{"compound": "fcc Cu Σ5 (210)[001] symmetric tilt GB with O on an interstitial site", "system": "one O atom per 0.14 nm² of GB area, tension normal to the GB at 0 K, lateral lattice parameters fixed, 30-site bicrystal, minimum width 3.6 Å, GB spacing 12 Å", "method": "r²SCAN", "remark": "not checked against measurements; less sure, as a step didn't converge; a rearranged structure's, as it gave way in part first, so it may depend much on the loading steps; usually a few % past an instability", "ideal tensile strength (the highest normal stress) [GPa]": 15.4}
{"compound": "interstitial C at the Σ5 (310)[001] symmetric tilt grain boundary in bcc Mo", "system": "one C atom per 0.31 nm² of GB area, tension normal to the GB at 0 K, lateral lattice parameters fixed, 52-site bicrystal, minimum width 5.2 Å, GB spacing 13 Å", "method": "r²SCAN", "remark": "not checked against measurements; usually a few % past an instability", "ideal tensile strength (the highest normal stress) [GPa]": 33.6}